Lithium incorporated on the gallium sublattice (Li_{Ga}) in GaP (total spin moment of 1 μB in the -1 charge state and 0 μB in the -2 charge state) was studied in HSE, where its transition level above valence band (-1/-2) equals 0.43 eV and its transition level below conduction band (-1/-2) equals 1.83 eV.

The yttrium–magnesium complex (Y_{Hf}–Mg_{Hf}) in HfO₂ in Pca2₁ (energetically preferred configuration in each charge state) was studied in DD-r²SCAN (remark: not checked against measurements), where its transition level above valence band (0/-1) equals 1.38 eV, its pressure coefficient of the transition level's height above the valence band (0/-1) equals -1 meV/GPa and its pressure coefficient of the transition level's depth below the conduction band (0/-1) equals 13 meV/GPa.

Within r²SCAN, the silicon–magnesium complex (Si_{C}–Mg_{Si}) in 4H-SiC (on the quasi-cubic site of C and the quasi-cubic site of Si, net spin 1 μB at charge -1 and 0 μB at charge -2) (remark: the pair isn't bound at some charges; this method missed its lab check) is found to have a transition level above valence band (-1/-2) of 2.02 eV and a transition level below conduction band (-1/-2) of 0.59 eV.

Mn substituting for B in free-standing single-layer h-BN was studied in HSE (remark: such values missed their lab check), where its transition level above valence band (+1/0) equals 0.62 eV, its transition level relative to the vacuum level (+1/0) equals -5.95 eV, its transition level above valence band (0/-1) equals 3.36 eV and its transition level relative to the vacuum level (0/-1) equals -3.20 eV.

an additional Sc atom in organosilicate glass (SiCOH) containing one CH3 group for every three Si (ensemble mean over amorphous models, lowest-energy site in each) was studied in DD-PBE0 on r²SCAN geometries (remark: not checked against measurements; the glass is a bond-switching model), where its transition level above valence band (+2/+1) equals 5.03 eV and its transition level above valence band (+1/0) equals 7.19 eV.

Y on Al's site next to a vacancy of N in wurtzite AlN in P63mc (in its lowest form at each charge) was studied in HSE (remark: the spin is unsure; not checked against measurements), where its transition level above valence band (0/-1) equals 4.37 eV, its pressure coefficient of the transition level's height above the valence band (0/-1) equals 11 meV/GPa and its pressure coefficient of the transition level's depth below the conduction band (0/-1) equals 33 meV/GPa.

NH₃ at an sulfur site in freestanding monolayer 2H-WS₂ was studied in r²SCAN+rVV10 with spin–orbit coupling (remark: the same atoms are lower as another defect; such values missed their lab check), where its transition level above valence band (+1/0) equals -0.03 eV, its transition level below conduction band (+1/0) equals 1.74 eV, its transition level relative to the vacuum level (+1/0) equals -5.75 eV, its transition level above valence band (0/-1) equals 1.61 eV, its transition level below conduction band (0/-1) equals 0.10 eV and its transition level relative to the vacuum level (0/-1) equals -4.11 eV.

Within G₀W₀@r²SCAN + r²SCAN relaxation energies, silicon at an interstitial site (Siᵢ) in ordered In₀.₂₅Al₀.₇₅As in P4̄3m (ordered phase of the alloy) (remark: a lower state may be missing; the guest may have taken a host atom's site; an unsure finite-size correction; not converged with the cell's size; not checked against measurements) is found to have a transition level above valence band (+4/+2) of 0.28 eV.

Within HSE, calcium incorporated on the zirconium sublattice (Ca_{Zr}) in ordered Hf₀.₅Zr₀.₅O₂ in Cmmm (remark: the host's gap may be too narrow) is found to have a transition level above valence band (+1/-2) of 0.67 eV and a transition level below conduction band (+1/-2) of 4.69 eV.

Within r²SCAN, nitrogen at an interstitial site (Nᵢ) in monoclinic ZrO₂ in P2₁/c (total spin moment of 1 μB in the +2 charge state and 0 μB in the +1 charge state) (remark: this method missed its lab check) is found to have a transition level above valence band (+2/+1) of 1.31 eV and a transition level below conduction band (+2/+1) of 2.84 eV.

Within HISS, the hydrogen–zinc complex (Hᵢ–Zn_{Ga}) in monoclinic Ga₂O₃ (Ga site surrounded by 4 O atoms averaging 1.84 Å away, m_tot(q = +1) = 1 μB, m_tot(q = 0) = 0 μB) (remark: this method missed its lab check) is found to have a transition level above valence band (+1/0) of 1.21 eV and a transition level below conduction band (+1/0) of 4.18 eV.

Within DD-r²SCAN, tellurium incorporated on the oxygen sublattice (Te_{O}) in alpha-Al₂O₃ in R3̄c (total spin moment of 0 μB in the 0 charge state and 1 μB in the -1 charge state) (remark: one charge is never the lowest (negative U)) is found to have a transition level above valence band (0/-1) of 9.07 eV and a transition level below conduction band (0/-1) of 1.08 eV.

Within DD-r²SCAN, the tellurium–sulfur complex (Te_{Si}–S_{Si}) in Si (energetically preferred configuration in each charge state) is found to have a transition level above valence band (+1/0) of 1.00 eV, a pressure coefficient of the transition level's height above the valence band (+1/0) of -12 meV/GPa and a pressure coefficient of the transition level's depth below the conduction band (+1/0) of -5 meV/GPa.

As on C's site next to a vacancy of C in C in Fd-3m (net spin 1 μB at charge 0 and 0 μB at charge -1) was studied in DD-r²SCAN, where its transition level above valence band (0/-1) equals 1.46 eV and its transition level below conduction band (0/-1) equals 4.13 eV.

Within HSE, iodine incorporated on the tellurium sublattice (I_{Te}) in ordered Mg₀.₇₅Cd₀.₂₅Te in P4̄3m (ordered phase of the alloy) (remark: spin-orbit coupling matters here, and is left out; the host's gap may be too narrow; this method missed its lab check) is found to have a transition level above valence band (+1/-1) of 2.63 eV and a transition level below conduction band (+1/-1) of 0.12 eV.

Within HSE, gold at an interstitial site (Auᵢ) in ordered Sc₀.₁₂₅Al₀.₈₇₅N in Cm (ordered phase of the alloy) (remark: a lower state may be missing; spin-orbit coupling matters here, and is left out; less sure for a partly filled d or f shell; a charge may not be stable; the carriers may be the host's own; the host's gap may be too narrow; this method missed its lab check) is found to have a transition level above valence band (+3/+1) of 0.13 eV and a transition level below conduction band (+3/+1) of 5.21 eV.

Within G₀W₀@r²SCAN + r²SCAN relaxation energies, bromine incorporated on the oxygen sublattice (Br_{O}) in MgAl₂O₄ spinel (remark: the carriers may be the host's own; a charge may not be stable; the host's gap may be too narrow; not converged with the cell's size; not checked against measurements) is found to have a transition level above valence band (+2/+1) of 0.35 eV.

Within HSE, interstitial In in zinc-blende InP in F-43m (net spin 1 μB at charge +2 and 0 μB at charge +1) is found to have a transition level above valence band (+2/+1) of 0.84 eV and a transition level below conduction band (+2/+1) of 0.51 eV.